Computed values

Crystal	Symmetry	Case	Theory	Remark	Result	experimental value
Sn2TiS3Se3	-	freestanding sheet	HSE06	doubtful: the step to a band edge, which was taken from another method's bands, may not hold here	EA 5.6 eV	-
face-centered cubic Ni (111) surface	-	6.0 Å thick layer	PBE	-	electronic density of states near the Fermi level (within about 0.2 eV) 1.793 states/eV per atom; electron spin polarization in an energy window around EF -82.36 %; highest spin magnetic moment among all atomic sites 0.770 μ_B	-
WGeSi	I4mm, tetragonal	Mo_W defect, 1 of 9 replaced	PBE	-	electronic density of states near the Fermi level (within about 0.4 eV) 0.196 states/eV per atom	-
ordered Al1.5Ga0.5O3	Cm, monoclinic	Ga_Al[0] defect (site 3 of 3), vs. pure elements, 30 atoms/cell	MACE-MPA-0 (machine-learned potential)	-	ΔEf 2.8 eV	-
TaGeSi (001) surface	C2, monoclinic	20.0 Å thick layer	PBEsol	-	electron work function 4.5 eV	-
AlGa3In2As3P3	Cm, monoclinic	-	HSE06	doubtful: it includes the strain energy of another functional's geometry	mixing energy relative to In2Ga3AlP6 and In2Ga3AlAs6 in the Cm structure 7.045 meV per atom	-
PbSO3	P21/m	(010) surface, 10.6 Å film	RPBE	doubtful: it includes the strain energy of another functional's geometry	surface energy per unit area 0.3 J/m2	-
Pt3Se4Te2	P3m1, trigonal	I_Se defect (site 1 of 4), 1 of 16 replaced	PBE+D3(BJ)	-	lattice constant a 3.887 Å; cell length c 14.76 Å; average distance from the impurity site to the 3 nearest atoms 2.716 Å; relative change in mean atomic volume 1.883 %	-
BiIn5	R-3m, rhombohedral	-	vdW-DF-cx	-	electronic density of states near the Fermi level (within about 0.4 eV) 0.388 states/eV per atom	-
Hf2CaO5	Cmcm, orthorhombic	N_O defect (next to 2 Ca and 2 Hf), 1 of 20 replaced	LAK	doubtful: it includes the strain energy of another functional's geometry	substitution energy 5.6 eV	-
PtK2H4 (100) surface	I4/mmm, tetragonal	14.2 Å thick layer	PBE	doubtful: it includes the strain energy of another functional's geometry	surface energy per unit area 0.3 J/m2	-
InCuF4	C2/m, monoclinic	-	PBE+D4	doubtful: it includes the strain energy of another functional's geometry	E_form -1.9 eV atom⁻¹	-
ordered TaW0.5Mo0.5	C2/m, monoclinic	Bi_W defect, 20% Bi-doped	vdW-DF	-	electronic density of states near the Fermi level (within about 0.4 eV) 0.700 states/eV per atom	-
ZrMoTeO8	P3m1	sheet, 2 layers	PBE+D3(BJ)	-	mean nearest-neighbour distance 1.809 Å; thickness between the outermost atoms 13.54 Å; mean layer spacing 6.321 Å	-
tetragonal WSi2 (110) surface	-	6.8 Å thick layer	PBEsol	-	electron work function 4.4 eV	WSi2 (I4/mmm): work function 4.62 eV
Ni3CoB2	Fmm2, orthorhombic	-	PBE	-	E_form -0.3 eV atom⁻¹	-
Fe3Al	-	(110) film, about 8 Å thick, with Li for the outermost Fe	r2SCAN	-	electronic density of states near the Fermi level (within about 0.2 eV) 0.449 states/eV per atom; electron spin polarization in an energy window around EF -16.72 %; highest spin magnetic moment among all atomic sites 2.680 μ_B	-
BAlP2 (11-20) surface	R3m, rhombohedral	3.5 Å thick layer	revTPSS	-	calculated energy band gap 1.7 eV	-
ZrNbC2	R-3m	neutral Nb vacancy, 28-atom cell, from the pure elements	PET-MAD-S 1.6 (machine-learned potential)	-	ΔEf 6.6 eV	-
ordered Mg0.5Cd0.5SnO3	R3, rhombohedral	tin-site vanadium (site 1 of 2), 1 of 8 replaced	PBEsol	-	total spin magnetic moment of the cell 0.926 μ_B; highest spin magnetic moment among all atomic sites 0.666 μ_B	-
ordered Sn0.5Ge0.25Si0.25 (11-20) surface	R3m, rhombohedral	8.6 Å layer with hydrogen surface passivation	RPBE	-	ionisation energy 4.5 eV	-
rock-salt ScN	Fm-3m	(110) surface, 11.2 Å film	PBE	doubtful	electronic density of states near the Fermi level (within about 0.2 eV) 0.057 states/eV per atom	-
TaC	-	thin film exposing the (001) face, ≈9 Å thick, Ta → Ti substitution at the outermost Ta sites	PBE	-	electronic density of states near the Fermi level (within about 0.2 eV) 0.267 states/eV per atom	-
InAl2ScO6	R3, rhombohedral	V_Al[0] defect (site 2 of 2), 40-atom supercell	r2SCAN	-	total spin magnetic moment of the cell 3 μ_B; highest spin magnetic moment among all atomic sites 0.500 μ_B	-
hexagonal La2O3	P-3m1	(10-11) surface, 11.8 Å film	HSE06@PBE	-	calculated energy band gap 2.2 eV	bulk La2O3 (P-3m1): band gap 6.0 eV
BiPb2Hf2Sr2	Cc, monoclinic	-	PBE	-	E_form -0.2 eV atom⁻¹	-
In2CuLiSe4	I-4, tetragonal	Cu_Li[0] defect, 32-atom supercell	PBEsol	-	calculated energy gap between occupied and unoccupied states 0.177 eV	-
Pt4Ni4Ge3Si5	Pm	-	PBEsol	-	electronic density of states near the Fermi level (within about 0.4 eV) 0.282 states/eV per atom	-
AlGa4P2N3	Cm, monoclinic	-	PBE	-	mixing energy relative to Ga4AlP5 and Ga4AlN5 in the Imm2 structure 199.4 meV per atom	-
InBP2 (11-20) surface	R3m, rhombohedral	5.4 Å thick layer	r²SCAN+rVV10	doubtful: it includes the strain energy of another functional's geometry	surface energy per unit area 0.4 J/m2	-
ε-SnAg3 (100) surface	Pmmn, orthorhombic	7.2 Å thick layer	r2SCAN	doubtful	electronic density of states near the Fermi level (within about 0.2 eV) 0.285 states/eV per atom	-
RuLuB4 (010) surface	Pbam, orthorhombic	5.7 Å thick layer	PBE	-	mean nearest-neighbour distance 1.923 Å; film thickness (nucleus to nucleus) 4.171 Å; shortest interatomic distance d_min 1.694 Å	-